Calculated properties

rev-vdW-DF2 run on (CSF4)(C2F4)5 (space group P1) finished: net magnetic moment μ = 0.00 μ_B/atom
r2SCAN+D4 run on BiCdO2Br (space group P4mm) finished: net magnetic moment μ = 0.00 μ_B/atom
r2SCAN+rVV10 run on AgZnInTe3 (space group Cm) finished: net magnetic moment μ = 0.00 μ_B/atom
DFT-PBEsol run on Bi2Si2O7 (space group C2/m) finished: net magnetic moment μ = 0.00 μ_B/atom
DFT (r2SCAN) run on Ca6Ga2O (space group P21/c) (remark: the magnetic order is undecided) finished: net magnetic moment μ = 0.22 μ_B/atom
DFT (r2SCAN) run on Li5Mn3N3 (space group P-62m) finished: net magnetic moment μ = 0.00 μ_B/atom
DFT (r2SCAN) run on AlSnF7 (space group Imma) finished: net magnetic moment μ = 0.00 μ_B/atom
DFT (r2SCAN) run on Pt3Ge (space group C2/m) finished: net magnetic moment μ = 0.00 μ_B/atom
DFT (r2SCAN) run on sillenite-type Bi12AlO20 finished: net magnetic moment μ = 0.00 μ_B/atom
DFT (r2SCAN) run on NpB2C (space group R-3m) finished: net magnetic moment μ = 0.00 μ_B/atom
DFT (r2SCAN) run on AlHfSbO6 (space group P42nm) finished: net magnetic moment μ = 0.00 μ_B/atom
r2SCAN+rVV10 run on Hg2SbF6 (space group P-1) finished: net magnetic moment μ = 0.00 μ_B/atom